DFT-r2SCAN predicts that O3SnSr (R-3) has a highest polar longitudinal frequency of 624 cm-1.
r2SCAN and r2SCAN+rVV10 predicts that AlCuP2S6 (R3) has a highest polar longitudinal frequency of 591 cm-1.
DFT-r2SCAN gives MgN2Zr (I41/amd) a highest polar longitudinal frequency of 717 cm-1.
DFT-r2SCAN gives Ca3H2Sn (Cmcm) a highest polar longitudinal frequency of 1129 cm-1.
r2SCAN and HSE06 predicts that Ba3CuO6Pt (C2/c) has a highest polar longitudinal frequency of 599 cm-1.
DFT-r2SCAN predicts that InMg2N4Sb (Pmn21) has a highest polar longitudinal frequency of 736 cm-1.
DFT-PBEsol gives A-type Gd2O3 a highest polar longitudinal frequency of 586 cm-1.
DFT-r2SCAN gives Bi2O2Se3Sr2 (C2/m) a highest polar longitudinal frequency of 572 cm-1.